{"compound": "NiAs-type palladium antimonide", "method": "DFT (r2SCAN)", "electronic density of states near the Fermi level (within about 0.2 eV) [states/eV per atom]": 0.437, "average v_F [10⁵ m/s]": 8.010}
{"compound": "BaCd2Sb2", "space_group": "P-3m1", "method": "DFT (PBEsol)", "cell volume per atom [Å³ per atom]": 31.6}